| Formula | Symmetry | Theory | Result |
|---|---|---|---|
| Sr3UN4 | P2/c | DFT-r2SCAN | m*_DOS (electrons) 6.8 m_0; effective density of states for electrons at T = 300 K 4.5e+20 cm^-3; splitting between the lowest and second-lowest conduction bands 0.11 eV; mh* 1.9 m_0; hole DOS mass mdh 4.4 m_0; effective density of states in the valence band at 300 K 2.3e+20 cm^-3 |
| MnGeF4 | C2/c | r2SCAN+U | m*_DOS (electrons) 3.9 m_0; effective density of states for electrons at T = 300 K 1.9e+20 cm^-3; energy of the next same-spin conduction band above the lowest conduction band 0.00 eV; mh* 5.3 m_0; hole DOS mass mdh 7.2 m_0; effective density of states in the valence band at 300 K 4.9e+20 cm^-3 |
| Ca5GaCl5 | C2/m | r2SCAN+rVV10 | m*_DOS (electrons) 0.60 m_0; effective density of states for electrons at T = 300 K 1.2e+19 cm^-3; splitting between the lowest and second-lowest conduction bands 0.08 eV; mh* 1.0 m_0; hole DOS mass mdh 1.9 m_0; effective density of states in the valence band at 300 K 6.3e+19 cm^-3 |
| Sr2(OH)2BrCl | P3m1 | DFT-r2SCAN | m*_DOS (electrons) 0.40 m_0; effective density of states for electrons at T = 300 K 6.3e+18 cm^-3; splitting between the lowest and second-lowest conduction bands 0.98 eV; mh* 3.1 m_0; hole DOS mass mdh 6.0 m_0; effective density of states in the valence band at 300 K 3.7e+20 cm^-3 |
| ZnCrTi(PO4)3 | R3c | r2SCAN+U | m*_DOS (electrons) 16 m_0; effective density of states for electrons at T = 300 K 1.7e+21 cm^-3; energy of the next same-spin conduction band above the lowest conduction band 0.00 eV; absolute energy difference between the majority- and minority-spin conduction band edges 0.01 eV; mh* 7.7 m_0; hole DOS mass mdh 7.3 m_0 |
| Rb4NiAs2 | R-3m | r2SCAN+rVV10 | m*_DOS (electrons) 2.9 m_0; effective density of states for electrons at T = 300 K 1.2e+20 cm^-3; energy of the next same-spin conduction band above the lowest conduction band 0.12 eV; mh* 5.2 m_0; hole DOS mass mdh 7.4 m_0; effective density of states in the valence band at 300 K 5e+20 cm^-3 |
| BaLaSb2Se6 | P2_1/c | r2SCAN+rVV10 | m*_DOS (electrons) 1.6 m_0; effective density of states for electrons at T = 300 K 4.9e+19 cm^-3; splitting between the lowest and second-lowest conduction bands 0.00 eV; mh* 0.95 m_0; hole DOS mass mdh 2.0 m_0; effective density of states in the valence band at 300 K 7.1e+19 cm^-3 |
| RbKSc2S4 | P-6m2 | DFT-r2SCAN | m*_DOS (electrons) 1.9 m_0; effective density of states for electrons at T = 300 K 6.4e+19 cm^-3; splitting between the lowest and second-lowest conduction bands 0.15 eV; mh* 0.86 m_0; hole DOS mass mdh 3.0 m_0; effective density of states in the valence band at 300 K 1.3e+20 cm^-3 |